At the HSE06-D3(BJ)//r2SCAN+rVV10 level, the etch step (*O)2SiF2 + HCl(g) → (*O)SiClF2 + *OH (HCl breaking the Si-O back bond) on a-SiO2 surface at a coverage of 4.1 F nm⁻² (at the silicon atom that originally has 1.56 and 1.58 Å Si-F bonds and 1.60 and 1.61 Å Si-O bonds, losing the 1.61 Å bond, 1.45 nm² per cell) (remark: one edge is a state of the slab's back; one patch of a glass that a learned potential made; one site of one small amorphous model; the surface is metastable, as it has a lower form) shows a calculated gap of the thin slab with its surface states (before the step) of 7.63 eV, a highest occupied level of the slab (before the step, relative to vacuum) of -9.82 eV, a lowest unoccupied level of the slab (before the step, relative to vacuum) of -2.19 eV, a calculated gap of the thin slab with its surface states (at the transition state) of 6.65 eV and a calculated gap of the thin slab with its surface states (with the products adsorbed) of 7.63 eV.